With r²SCAN, we obtain for rhombohedral Sc6Ni13Pt3Si7 in R3m, no. 160 a volumetric mass density of 7.81 g/cm3, an energy relative to competing phases of 26 meV per atom, a cohesive energy per atom of 5.46 eV per atom and a DOS at the Fermi level of 0.65 per eV per atom.
Calculations on monoclinic Ca3Al2P4 in C2/c, no. 15 with the study of doping limits (r2SCAN, against HSE06's band edges) yield a p-type doping limit above the VBM of -0.22 eV and an n-type dopability limit below the conduction-band minimum (CBM) of -0.19 eV.
Calculations on the (0001) facet of trigonal Hf6Zr10Al4C13S7 in P3m1, no. 156 with r²SCAN yield a γ_surf of 0.0 J m-2.
Calculations on monoclinic K2Sc3InSe6 in C2/m, no. 12 with r²SCAN yield a formation energy of -1.7 eV per atom.
With GGA-PBEsol, we obtain for hexagonal LaPdSe in P63/mmc, no. 194 an atomic volume of 22 A^3/atom.
Calculations on hexagonal ordered Hg0.25Zn0.75S in P63mc, no. 186 with r2SCAN+rVV10 yield an atomic volume of 21 A^3/atom.
With r²SCAN, we obtain for KNa3B16P20 in P-4m2 a bulk elastic modulus of 88 GPa.
With r2SCAN+rVV10, we obtain for monoclinic KYSiS4 in P21, no. 4 a shear modulus of elasticity of 18 GPa and a Young's modulus of 46 GPa.